According to optB88-vdW//rev-vdW-DF2, NH3 adsorbed on Mo(321) precovered with 6.3 I per nm² (1.11 nm² cell) (remark: the same calculation in rev-vdW-DF2 missed its lab check on clean surfaces) has an adsorbate binding energy (negative = attractive) of -1.04 eV and a change in adsorbate binding energy from the clean surface (positive = weakened, negative = strengthened) of 0.15 eV. At the RPBE-D3//r2SCAN+rVV10 level, Si$_{2}$H$_{6}$ on an unsupported h-BN monolayer (adsorbed without dissociation, 0.74/nm²) (remark: not checked against measurements) shows an electronic adsorption energy ΔE$_{ads}$, exothermic negative of -0.27 eV.